Within DD-PBE0 on HSE06 geometries, a Cu dopant on a Ti site in anatase (titanium dioxide) (charge -2, spin 1/2, about C2v symmetry, nucleus: Ti with 6 O at 1.85 to 2.01 Å, 3.72 Å from the atom with the most spin, mean of 2 alike) (remark: not checked against measurements) is found to have a quadrupole coupling eQVzz/h of ⁴⁷Ti of -15.5 MHz.